When CsIO₃ (Pmn2₁) is calculated with MACE-MPA-0 (machine-learned potential), the energy of formation is -1.17 eV/atom. Measurements on CsIO3 (cubic, Pm-3m) find a formation enthalpy of -547 kJ/mol.

We ran rSCAN on Ta₂CdC (P6₃/mmc) and found that its energy of formation is -0.42 eV/atom.

We ran vdW-DF2 on Mo₂Ru₂CN (Pm) and found that its energy of formation is 0.12 eV/atom.

We ran PET-MAD-S 1.6 (machine-learned potential) on Ge₂BiSbSe₅ (Cm) and found that its energy of formation is -0.23 eV/atom.

When Mg₂CdHgSSe₃ (Amm2) is calculated with LDA+SOC (remark: doubtful: it includes the strain energy of another functional's geometry), the energy of formation is -0.83 eV/atom.

We ran BEEF-vdW on CsKZrF₆ (P312) and found that its energy of formation is -3.54 eV/atom.

We ran DFT (PBEsol) on Li₂Ba₂ZrSe₄S (Cm) and found that its energy of formation is -1.66 eV/atom.

We ran DFT-LDA on Sc₂NiZn₃ (R-3m) and found that its energy of formation is -0.42 eV/atom.

We ran HSE06 hybrid DFT on Hf4AlN2Te (P-6m2) (remark: doubtful: it includes the strain energy of another functional's geometry) and found that its energy of formation is -1.04 eV/atom.

We ran r2SCAN meta-GGA on SrPb₅Se₆ (C2/m) and found that its energy of formation is -0.96 eV/atom.

When IrCuZnGa (I-4m2) is calculated with HSE06 hybrid DFT, the energy of formation is -0.31 eV/atom.

When SrScPt₂Ga₂ (P-3m1) is calculated with PET-MAD-S 1.6 (machine-learned potential), the energy of formation is -1.05 eV/atom.

We ran DFT (PBEsol) on NiAuCu₂ (R3m) and found that its energy of formation is 0.11 eV/atom.

We ran AM05 on WRu3In2 (P4/mmm) and found that its energy of formation is 0.06 eV/atom.

When Sr₂CaO₃ (P-3m1) is calculated with DFT (PBEsol), the energy of formation is -2.89 eV/atom.

When TiAuAl₂ (P4/mmm) is calculated with MACE-MPA-0 (machine-learned potential), the energy of formation is -0.51 eV/atom.

When Ga3Al2P2Sb3 (R3m) is calculated with MS0 (remark: doubtful: it includes the strain energy of another functional's geometry), the energy of formation is -0.30 eV/atom.

We ran DFT-LDA on Na2BaSrSb2 (P-4m2) and found that its energy of formation is -0.80 eV/atom.

We ran DFT-LDA on Cd3Zn4Se7 (R3) (remark: doubtful: it includes the strain energy of another functional's geometry) and found that its energy of formation is -0.58 eV/atom.

We ran DFT (PBEsol) on HfCu₄Au (F-43m) and found that its energy of formation is -0.29 eV/atom.

We ran DFT (PBEsol) on AlRh₂NiC (P4/mmm) and found that its energy of formation is -0.27 eV/atom.

When ZrTiNi₂Ge₄ (P4mm) is calculated with DFT-LDA, the energy of formation is -0.56 eV/atom.

When HfPtSSe₃ (P3m1) is calculated with r2SCAN meta-GGA (remark: doubtful: it includes the strain energy of another functional's geometry), the energy of formation is -1.07 eV/atom.

When TaNi₂Al (P4/mmm) is calculated with RPA@r2SCAN, the energy of formation is -0.39 eV/atom.

We ran r2SCAN meta-GGA on D019 WIr3 (P63/mmc) and found that its energy of formation is -0.36 eV/atom.

When NbMo₄Pt₂Cu (P-4m2) is calculated with HSE06 hybrid DFT, the energy of formation is -0.12 eV/atom.

When Ba₂CuPdSn₆ (Amm2) is calculated with r2SCAN+SOC, the energy of formation is -0.55 eV/atom.

We ran r2SCAN+D3(BJ) on In₄Al₂P₃Sb₃ (P3m1) and found that its energy of formation is -0.27 eV/atom.

When Ag₂GaO₄ (I4₁/a) is calculated with HSE06 hybrid DFT, the energy of formation is -0.32 eV/atom.

When In₂Al₂N₃P (Cm) is calculated with BEEF-vdW, the energy of formation is -0.39 eV/atom.

We ran DFT-LDA on Ba₂SrPbSe₄ (P2/m) and found that its energy of formation is -1.82 eV/atom.

We ran DFT-LDA on LuTeH (P-6m2) and found that its energy of formation is -1.18 eV/atom.